Simulation summary

ZnHfN2 (space group P3m1) was studied in G0W0 with spin-orbit coupling, where its theoretical energy band gap equals 3.32 eV.

CaBiO2Cl (space group P21/m) was studied in DD-r2SCANH with spin-orbit coupling, where its theoretical energy band gap equals 5.39 eV.